Calculated properties

PdNbSi [Pnma], r2SCAN-relaxed structure, b < a < c; LAK + Boltzmann transport with a constant mean free path (remark: the same calculation in r2SCAN missed its lab check); ordinary weak-field Hall coefficient at 295 K (negative if electron-like) (field along a) -2.67 ×10⁻¹⁰ m³/C; ordinary weak-field Hall coefficient at 295 K (negative if electron-like) (field along b) -3.75 ×10⁻¹⁰ m³/C; ordinary weak-field Hall coefficient at 295 K (negative if electron-like) (field along c) -1.96 ×10⁻¹⁰ m³/C; ordinary weak-field Hall coefficient at 295 K (negative if electron-like) (averaged over directions) -2.79 ×10⁻¹⁰ m³/C
ScGe [Cmcm], DFT-r2SCAN optimised structure, c_0 < a_0 < b_0; PBEsol + Boltzmann transport with a constant relaxation time (remark: the same calculation in r2SCAN missed its lab check on Hall coefficients for a constant mean free path; so anisotropic that a polycrystal's value can lie far from the mean); ordinary weak-field Hall coefficient at 295 K (negative if electron-like) (field along a) -0.635 ×10⁻¹⁰ m³/C; ordinary weak-field Hall coefficient at 295 K (negative if electron-like) (field along b) 4.48 ×10⁻¹⁰ m³/C; ordinary weak-field Hall coefficient at 295 K (negative if electron-like) (field along c) 10.7 ×10⁻¹⁰ m³/C; ordinary weak-field Hall coefficient at 295 K (negative if electron-like) (averaged over directions) 4.85 ×10⁻¹⁰ m³/C
HfTe3 [P21/m], r2SCAN-relaxed structure, b < a < c; PBEsol + Boltzmann transport with a constant relaxation time (remark: the same calculation in r2SCAN missed its lab check on Hall coefficients for a constant mean free path; without dispersion, so weakly bound layers or chains may lie too far apart; so anisotropic that a polycrystal's value can lie far from the mean; numerically unsure, as it hardly conducts in one direction); ordinary weak-field Hall coefficient at 295 K (negative if electron-like) (averaged over directions) -6.60 ×10⁻¹⁰ m³/C
alpha-Ta; r2SCAN + Boltzmann transport with electron-phonon scattering (remark: this method missed its lab check on Hall coefficients for a constant mean free path); ordinary weak-field Hall coefficient at 295 K (negative if electron-like) 1.01 ×10⁻¹⁰ m³/C; phonon-limited Hall mobility at 295 K 7.2 cm²/(V s)
Sn3PtBa [I4mm], r2SCAN-relaxed structure; HSE06 + Boltzmann transport with a constant mean free path (remark: the same calculation in r2SCAN missed its lab check); ordinary weak-field Hall coefficient at 295 K (negative if electron-like) (field along a) 0.411 ×10⁻¹⁰ m³/C; ordinary weak-field Hall coefficient at 295 K (negative if electron-like) (field along c) 6.28 ×10⁻¹⁰ m³/C; ordinary weak-field Hall coefficient at 295 K (negative if electron-like) (averaged over directions) 2.37 ×10⁻¹⁰ m³/C
Al2Ru3B2 [Cmmm], DFT-r2SCAN optimised structure, c_0 < a_0 < b_0; r2SCAN+SOC + Boltzmann transport with a constant relaxation time (remark: the same calculation in r2SCAN missed its lab check on Hall coefficients for a constant mean free path); ordinary weak-field Hall coefficient at 295 K (negative if electron-like) (field along a) 1.16 ×10⁻¹⁰ m³/C; ordinary weak-field Hall coefficient at 295 K (negative if electron-like) (field along b) 1.95 ×10⁻¹⁰ m³/C; ordinary weak-field Hall coefficient at 295 K (negative if electron-like) (field along c) 3.89 ×10⁻¹⁰ m³/C; ordinary weak-field Hall coefficient at 295 K (negative if electron-like) (averaged over directions) 2.33 ×10⁻¹⁰ m³/C
Sn5Ba [P6/mmm], r2SCAN-relaxed structure; HSE06 + Boltzmann transport with a constant relaxation time (remark: the same calculation in r2SCAN missed its lab check on Hall coefficients for a constant mean free path; so anisotropic that a polycrystal's value can lie far from the mean); ordinary weak-field Hall coefficient at 295 K (negative if electron-like) (field along a) 2.01 ×10⁻¹⁰ m³/C; ordinary weak-field Hall coefficient at 295 K (negative if electron-like) (field along c) -0.696 ×10⁻¹⁰ m³/C; ordinary weak-field Hall coefficient at 295 K (negative if electron-like) (averaged over directions) 1.11 ×10⁻¹⁰ m³/C
Re2Sc5C7 [Cmmm], DFT-r2SCAN optimised structure, c_0 < a_0 < b_0; r2SCAN + Boltzmann transport with a constant mean free path (remark: this method missed its lab check; a component's sign depends on the scattering that is assumed; so anisotropic that a polycrystal's value can lie far from the mean); ordinary weak-field Hall coefficient at 295 K (negative if electron-like) (field along a) 6.57 ×10⁻¹⁰ m³/C; ordinary weak-field Hall coefficient at 295 K (negative if electron-like) (field along b) -2.69 ×10⁻¹⁰ m³/C; ordinary weak-field Hall coefficient at 295 K (negative if electron-like) (field along c) 14.0 ×10⁻¹⁰ m³/C; ordinary weak-field Hall coefficient at 295 K (negative if electron-like) (averaged over directions) 5.95 ×10⁻¹⁰ m³/C